DFT results

## NaAgB2H8 [P3m1]
r²SCAN results
theoretical minimum direct energy gap: 3.813 eV

## GaN (gallium nitride)
GW (G0W0 from PBE) results
theoretical minimum direct energy gap: 3.267 eV
measured: band gap = 3.5 eV (wurtzite, 300 K)

## ordered Ge₀.₇Si₀.₃ [No. 160]
HSEsol results
theoretical minimum direct energy gap: 1.218 eV

## Ruddlesden–Popper LiLaTiO₄, -1.5% (001) biaxial strain
HSE results
theoretical minimum direct energy gap: 4.077 eV

## ordered Sn₀.₇₅Si₀.₂₅O₂ [No. 71]
HSE06@PBE results
theoretical minimum direct energy gap: 3.341 eV

## o-hafnium oxide [No. 29], +3% strain along the [100] axis, no transverse cell relaxation
WC results
theoretical minimum direct energy gap: 4.495 eV
measured: unstrained HfO2 (phase not stated): smallest direct gap = 5.9 eV

## MoS2, sheet
LDA results
theoretical minimum direct energy gap: 1.854 eV

## CaAl₂HfO₆ [No. 155], at a pressure of 7.5 GPa
HSE06@PBE results
theoretical minimum direct energy gap: 5.955 eV